Simulation summary

crystal & symmetry & case & functional & remark & result \\
\hline
hydroxylated monoclinic HfO$_{2}$($\bar{1}$11) surface (2.3 terminal OH/nm², 2.3 bridging OH/nm²) & - & O atom (in C10H14IrO4; bonded to C and Ir; one of 3 alike) of the adsorbed product of the step O-H* + Ir(acac)3 → O-Ir(acac)2* + Hacac, coverage 0.76 per nm² & r²SCAN on r²SCAN+rVV10 geometries & the product may have lower forms & Bader charge of O (ground state) -1.09 e; Bader charge of O (with the core hole, counting its charge) -0.69 e; adsorbate's gain of Bader electrons with the core hole (which overstates the charge transfer) 0.21; range of the initial-state O 1s shifts over the like atoms (highest less lowest) 0.19 eV \\
reaction CoCp(CO)2* → Co(cyclo[CCHCHCHCH])(CO)2* + H* on Co/Si-terminated CoSi(100) precovered with 1.9 (Cp) per nm² & - & 1.56 nm² cell & r²SCAN+rVV10//rev-vdW-DF2 & the same calculation in rev-vdW-DF2 missed its lab check on clean surfaces' barriers; the energy of spin polarization is rev-vdW-DF2's; an adsorbed state may be short-lived; the slab's lower magnetic state isn't used & activation barrier from the adsorbed reactant 0.33 eV \\
bare C54-phase TiSi$_{2}$(001) & - & surface Si atom (bonded to 2 Si and 3 Ti, and to S of the adsorbate; 0.1 Å below the adsorbate-free surface's top heavy atom) beside reacted SOCl2 (split into S (on Si and Ti), O (on Si and Ti) and 2 × Cl (on Ti)), coverage 0.64 per nm² & PBEsol ΔSCF on r²SCAN+rVV10 geometries & its lab check passed, but had no case like this; the thin slab distorts; the surface is metastable, as it has a lower form; other products may be lower & core-level Si 2p3/2 binding energy (from the Fermi level, calibrated to one measured line) 99.80 eV; core-level Si 2p3/2 binding-energy shift (relative to the substrate's own line) 0.65 eV \\
aluminium nitride (AlN) & P6$_{3}$mc, No. 186 & cleavage along a (10$\bar{1}$0) plane doped with Ge at Al sites, wurtzite structure, 1.62 Ge per nm² or 1 per 4 primitive cells of the plane, neutral cell, cut between atomic planes 1.79 Å apart, with Al and N outermost on both sides & r²SCAN & - & largest atomic magnetic moment (rigidly separated, far apart) 0.25 μB \\
amorphous In-Ga oxide (In:Ga = 1:2) & - & O vacancy holding one H (charge 0; as H on metal; the missing O was bonded to 3 Ga; nearest metals Ga at 1.6 Å, Ga at 2.2 Å, Ga at 2.6 Å, Ga at 2.8 Å and Ga at 3.1 Å) & r²SCAN & not checked against measurements; a learned potential made the glass; this form is never the stable one in HSE06 & standard deviation of the whole ESR pattern from In, Ga and H hyperfine splittings 196.2 mT; standard deviation of the whole ESR pattern from In, Ga and H hyperfine splittings (without the nucleus that adds most) 56.6 mT; participation ratio of the spin (as a share of a cell of about 180 atoms) 0.043 \\
Mg$_{3}$CdTe$_{4}$ & P$\bar{4}$3m, No. 215 & Au incorporated on the Mg sublattice, an ordered alloy & r²SCAN+rVV10 & - & Bader charge of the Au atom (defect charge -1) -0.22 e \\
O-covered Ta(110) at a coverage of 3.3 O atoms/nm², starting from the clean surface & - & 0.92 nm² cell & r²SCAN+rVV10 & - & mean Bader charge before the modification (surface Ta bonded to 1 O of the added atoms) -0.12 e; mean Bader charge after the modification (surface Ta bonded to 1 O of the added atoms) 0.28 e; mean length of the intact back bonds to Ta before the modification (surface Ta bonded to 1 O of the added atoms) 2.825 Å; mean length of the intact back bonds to Ta after the modification (surface Ta bonded to 1 O of the added atoms) 2.850 Å \\
amorphous In-Zn oxide (In:Zn = 1:1) & - & O atom (bonded to 4 In; 2.85 Å from the defect) at an O vacancy (charge 0; the missing O was bonded to 3 In and 1 Zn; nearest metals Zn at 1.6 Å, In at 2.0 Å, In at 2.0 Å, In at 2.9 Å and In at 3.1 Å) & r²SCAN & not checked against measurements; a learned potential made the glass; with the core hole its sign may differ & initial-state O 1s binding-energy shift (relative to its element's mean in the defect-free film) 0.55 eV; initial-state O 1s binding-energy shift (relative to the same atom without the defect) 0.17 eV \\
A-lanthanum(III) oxide & - & complex of Si incorporated on the La sublattice and an O interstitial, charge +2, spin 1/2, about Cs symmetry, nucleus: La with 7 O at 2.33 to 2.69 Å, 3.55 Å from the atom with the most spin & r²SCAN on HSE06 geometries & the isotropic part lacks core polarization & isotropic ¹³⁹La hyperfine coupling a 27.5 MHz; axial ¹³⁹La hyperfine coupling b (A∥ = a + 2b) 12.1 MHz \\
β-Si$_{3}$N$_{4}$(0001) surface with 6.0 NH$_{2}$ and 6.0 NH groups per nm² & - & etch step (*N)2(*NH)SiF + HF(g) → (*N)(*NH)SiF2 + *NH (HF breaking the Si-N back bond (to *N)), 1.50 nm² cell & r²SCAN+rVV10 & this method missed its lab check on barriers & activation barrier (from the adsorbed state) 1.31 eV; transition-state energy (relative to the separated reactants) 0.50 eV; reverse barrier 0.49 eV \\
alpha-aluminium oxide & R$\bar{3}$c, No. 167 & Co interstitial defect, charge 0, spin 1/2, about C1 symmetry, nucleus: Al with 6 O at 1.89 to 1.95 Å, 2.31 Å from the atom with the most spin & HSE06 & this charge is never the stable one & quadrupole coupling eQVzz/h of ²⁷Al -3.83 MHz; field-gradient asymmetry η 0.63; net spin on the atom (in its Voronoi cell) -0.004 electrons; net s spin on the atom (in its PAW sphere) -0.001 electrons; net p spin on the atom (in its PAW sphere) -0.002 electrons; net d spin on the atom (in its PAW sphere) -0.001 electrons \\
Si(100)-(2×1) surface with all dimers doubly occupied by F (one per dimer atom) & - & one impact of a neutral 25 eV Xe atom, incident along the normal, on a line that passes 1.31 Å from Si 2.5 Å below the top and 0.63 Å from Si 3.9 Å below the top, slab at 0 K & r²SCAN molecular dynamics & one trajectory, not a mean & kinetic energy of the atoms that stay (at the run's end, after 702 fs) 2.68 eV; gain in potential energy (at the run's end, after 702 fs) 14.48 eV; energy carried off by the damping that stands for the surrounding solid (at the run's end, after 702 fs) 8.02 eV \\
MgF$_{2}$(110) surface & - & ligand transfer F* + Ga(CH3)3 → CH3* + GaF(CH3)2, which hands CH3 to a top Mg atom (originally bonded to 5 F), 1.58 nm² cell & RPBE//r²SCAN+rVV10 & not checked against measurements & adsorption energy before reaction (negative if bound) 0.20 eV \\
reaction Al(dmap)I* → Al(dmap)* + I* on Al-terminated Ni2Al3(10-11) & - & dmap: 1-dimethylamino-2-propoxide & rev-vdW-DF2 & this method missed its lab check & activation barrier from the adsorbed reactant 0.26 eV \\
the reaction WCl6* → WCl5* + Cl* on Si-terminated tetragonal WSi2(112) precovered with 6.4 Cl per nm² & - & 1.24 nm² cell & RPBE//rev-vdW-DF2 & the layer has a lower arrangement that the search missed; the barrier may be too high, as the path starts above the reactants' lowest state; the surface itself rearranges; the layer rearranges into a higher form than its reference, and a lower one may exist; may include a further rebuilding of the surface; it binds differently on the clean surface & energy of the transition state less that on the clean surface, both relative to the gas 2.73 eV \\
In$_{2}$O$_{3}$ in the amorphous state & - & O atom (bonded to 4 In at 2.15 to 2.24 Å), defect-free, quenched sample 6 & r²SCAN with semicore states & such values missed their lab check; a learned potential made the glass; the sign means little, as η is near 1 & quadrupole coupling C_Q of ¹⁷O -1.82 MHz \\
Al(CH$_{3}$)$_{2}$Cl* → Al(CH$_{3}$)Cl* + CH$_{3}$* on F-precovered (9.8 nm⁻²) Al/Ir-terminated IrAl(110) & - & 1.02 nm² cell & RPBE//rev-vdW-DF2 & the layer has a lower arrangement that the search missed; the barrier may be too high, as the path starts above the reactants' lowest state; the saddle has no imaginary mode on a rigid slab; the surface itself rearranges; the layer rearranges into a higher form than its reference, and a lower one may exist; the search may have missed a lower arrangement of the layer; may include a further rebuilding of the surface; an earlier saddle may be higher; the clean surface's value is doubtful; further bonds break past the saddle & energy of the transition state less that on the clean surface, both relative to the gas 0.31 eV \\
CoF$_{2}$(110) surface & - & reaction Co(acac)2* → Co vacancy + Co(acac)2(g) at a top Co atom (originally bonded to 5 F), 1.25 nm² cell & HSE06-D3(BJ)//r²SCAN+rVV10 & not checked against measurements; another spin state is close in energy; crowded by its periodic images & desorption energy of the etch product 2.61 eV \\
amorphous InGaZnO4 (cooled at 270 K/ps) & - & O atom (of a hydroxyl; neighbours In at 2.15 Å (which has 5 O), Zn at 2.30 Å (5 O), In at 2.42 Å (5 O); H at 0.974 Å; 0.97 Å from the defect) at interstitial H (charge +1; as a hydroxyl; nearest metals Zn at 2.6 Å, In at 2.6 Å, In at 2.7 Å, Zn at 2.9 Å and Ga at 3.2 Å) & HSE06 on r²SCAN geometries & such values missed their lab check; a learned potential made the glass; includes a lasting rearrangement of the glass; the sign means little, as η is near 1 & quadrupole coupling C_Q of ¹⁷O 5.73 MHz; field-gradient asymmetry η 0.97 \\
shorted metal-ferroelectric-metal structure of Pca2_1 HfO$_{2}$(001) with N-terminated TiN(111) as top and bottom electrodes & - & 8 cation planes thick, rock-salt TiN strained to fit the film, abrupt single-domain model, polarization counted from cubic fluorite & LDA on r²SCAN+rVV10 geometries & not checked against measurements; an electrode reconstructed & out-of-plane electric field in the film (negative if it opposes the polarization) 10.2 MV/cm \\
NiAl & Pm-3m & Si-O pair (Si on Al's site and O off-centre on a vacant Ni site), CsCl type structure, 108-site supercell, 2.63 Å apart, on lattice sites 2.48 Å apart, sharing 1 host neighbour, O beside 3 Al and 1 Ni & RPBE on rescaled r²SCAN geometries & not checked against measurements; may include binding to the vacancy beside O & binding energy (positive if they attract) -0.187 eV \\
Ru & Fm-3m & in tension along [221], other stresses relaxed & r²SCAN & - & volume change (at 1% tensile strain) 0.6 %; volume change (at 2.5% tensile strain) 1.4 % \\
clean Rh(111) surface & - & band of the skeletal bend at CH bonded to two C and Rh (mixed with the skeletal bend at Rh bonded to two C and 9 Rh; bend of CH bonded to two C and Rh; the highest in wavenumber of 3 such; one mode per cell) at the reacting site after the step RuCp2 → Ru(C5H5)* + C5H5*, 1.0 nm² cell & PBEsol & not checked against measurements; the product may have lower forms & infrared intensity (per cell, field normal to the surface) 0.0 km/mol \\
solid Ir(C8H13O3)3 (C8H13O3 has SMILES CC([O-])=CC(=O)OC(C)(C)C) & - & molecular crystal, space group P21/c, 4 formula units per primitive cell, hypothetical packing copied from the Fe analogue & rev-vdW-DF2 & - & density 1.675 g/cm³; lattice constant along the unique axis 16.114 Å \\
Al$_{2}$Sc & Fd$\bar{3}$m, No. 227 & freestanding 2.4-nm-thick (111)-oriented thin film, 21 atomic layers, both faces Al-terminated and cut 1.64 Å above the next Sc layer, 300 K, current along [10-1], by projection on atomic spheres & r²SCAN & - & share of the ballistic conductance (layer 7 from the top, Al) 0.8 %; share of the ballistic conductance (layer 8 from the top, Sc) 8.4 %; share of the ballistic conductance (layer 9 from the top, Al) 2.1 %; share of the ballistic conductance (layer 10 from the top, Sc) 8.4 %; share of the ballistic conductance (layer 11 from the top, Al) 0.7 % \\
trimolybdenum silicide (Mo$_{3}$Si) & Pm$\bar{3}$n, No. 223 & Al diffusion via vacancies, on Mo's site, paired with a vacancy of Mo & RPBE on r²SCAN geometries & not checked against measurements & solute-vacancy binding energy (positive if they attract) 0.32 eV \\
surface step CoH* + H* → Co* + H$_{2}$* on the Co/Si-terminated CoSi$_{2}$(110) surface & - & - & RPBE//rev-vdW-DF2 & only an estimate, as no saddle converged & activation barrier from the separately adsorbed reactants 0.34 eV \\
α-cristobalite SiO2(101) with 4.9 single silanols per nm² & - & band of the O-C stretch of CH2 bonded to C and O (the highest in wavenumber of 3 such; one mode per cell) at the reacting site after the step O-H* + Hf(OEt)4 → O-Hf(OEt)3* + EtOH, 1.6 nm² cell & rev-vdW-DF2 & the product may have lower forms & mean length of the stretching bonds 1.415 Å \\
free-standing (001) slab of antipolar orthorhombic (Pbca) Hf$_{0.5}$Zr$_{0.5}$O$_{2}$ with 6 cation layers & - & indexed on a 10.0 × 5.2 × 5.1 Å cell, Hf and Zr in alternate planes, bare, doped with 1 Ti for Hf per 53 Å² cell, dopants in the outermost cation layer & PBEsol on r²SCAN+rVV10 geometries & not checked against measurements & solution energy (taking up rutile TiO2 and giving off monoclinic HfO2) -0.593 eV per Ti; change on doping in the vacuum-level step (face near the dopants minus far face) 0.08 eV \\
Gd:ZrO$_{2}$ in the antipolar Pbca phase, 12.5 cation% Gd, with compensating V_O on 3.12% of O sites & - & clamped to the polar phase's (111) plane at +2% biaxial strain, in its own lowest orientation, one quasi-random Zr28Gd4O62 cell & PBEsol & not checked against measurements; the polar phase is strongly distorted; a more distorted form of the stress-free polar phase is lower & energy relative to the polar Pca21 film -19.5 meV per formula unit \\
reaction Ru(EtCp)2* → Ru(cyclo[C(CHCH3)CHCHCHCH])(EtCp)* + H* on Al-terminated RuAl(100) precovered with 2.5 CH3 per nm² & - & 1.61 nm² cell & harmonic transition-state theory on rev-vdW-DF2 & this method missed its lab check on clean surfaces' barriers; any barrier to entering the layer is left out; may be too fast, as any rise to the separated fragments isn't counted & log10 of the reaction probability per collision from the gas (300 °C, if the layer doesn't block it) -6.3 \\
dysprosium(III) oxide (Dy$_{2}$O$_{3}$) & Ia$\bar{3}$, No. 206 & vanadium incorporated on the Dy sublattice, on the 24d site with 6 O neighbours at a mean 2.28 Å & DD-RSH-CAM & this method missed its lab check on levels & emission width at 300 K (electron capture at charge +1) 0.85 eV \\